crystal; space group; experimental value; method; remark; result
LiBeN; F-43m; -; DFT (r2SCAN); -; "density 2.44 g/cm³; energy above competing phases 168 meV/atom; cohesive energy 4.22 eV/atom"
SbTeCl; P3m1; -; r2SCAN+rVV10; -; volume 31 Å³ per atom
Ti3Cu2P4; P-3m1, No. 164; -; DFT (r2SCAN); -; "density 4.85 g/cm³; energy above competing phases 30 meV/atom; cohesive energy 4.82 eV/atom; states at Fermi level 0.39 per eV per atom"
LiCu2TaSe4; Pma2, No. 28; -; DFT (PBE); -; formation energy -0.6 eV per atom
LaCuSe2; P21/c, No. 14; -; hybrid DFT (HSE06); -; computed band gap 1.7 eV
CsZr2Cl9; P-6m2; -; DFT (PBE); -; volume 38 Å³ per atom
Rb2Ag2GeSe4; Ibam, No. 72; -; r2SCAN+rVV10; -; "density 5.19 g/cm³; cohesive energy 3.28 eV/atom"
HgTa2O6; P-31m, No. 162; -; hybrid DFT (HSE06); -; net magnetic moment 0.0 μB per atom
BaMnFe4O8; P-31m, No. 162; -; r2SCAN+U; -; "density 4.95 g/cm³; energy above competing phases 19 meV/atom"
Fe3Zn; Pm-3n, No. 223; -; DFT (PBE); -; "largest atomic moment 2.36 μB; magnetisation 1.64 T; size of the spin polarisation at Fermi level 46 %; lead of parallel spins over the best other order 108 meV per magnetic atom"
Sr2AlNbN4; P4mm, No. 99; -; DFT (r2SCAN); -; net magnetic moment 0.0 μB per atom
Ta5Ir4Pd; P4/mmm, No. 123; -; DFT (r2SCAN); -; "density 18.64 g/cm³; cohesive energy 7.82 eV/atom; states at Fermi level 0.64 per eV per atom"
RbNiWCl6; Pmma, No. 51; -; r2SCAN+U+rVV10; -; "largest atomic moment 1.94 μB; magnetisation 0.23 T"
CoNiSi; Pnma, No. 62; -; DFT (r2SCAN); the magnetic order is undecided; net magnetic moment 0.0 μB per atom
Cs2Cd3Te4; Ibam, No. 72; band gap 2.45 eV (single crystal, direct, undoped); hybrid DFT (HSE06); -; computed band gap 2.5 eV
SrPtSn2Sb; I4mm, No. 107; -; DFT (r2SCAN); -; "density 8.00 g/cm³; cohesive energy 3.98 eV/atom; states at Fermi level 0.19 per eV per atom"
CdAs2P2; P21/c, No. 14; -; hybrid DFT (HSE06); -; computed least direct gap 0.72 eV
Ti5ZnSb3; P63/mcm; -; DFT (PBEsol); -; volume 17 Å³ per atom
Al3V(OH)12; P1, No. 1; -; r2SCAN+rVV10; -; "density 2.92 g/cm³; energy above competing phases 5 meV/atom; cohesive energy 4.66 eV/atom"
Cs5Rb2Ni2F11; I4/mmm; -; DFT (r2SCAN); -; volume 20 Å³ per atom
TiNiH; P4/mmm, No. 123; -; DFT (r2SCAN); -; volume 10 Å³ per atom
Sc2ThS4; P2/m, No. 10; -; hybrid DFT (HSE06); -; computed band gap 0.0 eV
Sr2Sc2B2O5(BO3)2; P-1, No. 2; -; DFT (r2SCAN); -; net magnetic moment 0.0 μB per atom
Ba4Fe4O11; Amm2; -; r2SCAN+U; -; volume 14 Å³ per atom
AlCrV2O6; R3, No. 146; -; r2SCAN+U; -; formation energy -2.7 eV per atom
RbNa2Zn3As3; P63/mmc, No. 194; -; DFT (r2SCAN); -; net magnetic moment 0.0 μB per atom
zinc silicate-II; -; -; DFT (PBE); -; "shear modulus 46 GPa; Young's modulus 124 GPa"
Cd3TeO6; P21/c; -; r2SCAN+rVV10; -; net magnetic moment 0.0 μB per atom
NiMnO2(OH)2; P21, No. 4; -; r2SCAN+U; -; "largest atomic moment 2.55 μB; magnetisation 0.00 T; lead of parallel spins over the best other order -10 meV per magnetic atom"
La4BiO4I; C2/m, No. 12; -; hybrid DFT (HSE06); -; computed band gap 0.6 eV
Pt3Pb2Se2; R-3m, No. 166; -; DFT (r2SCAN); -; formation energy -0.4 eV per atom
CrRuCl6; C2, No. 5; -; r2SCAN+U+rVV10; -; net magnetic moment 0.0 μB per atom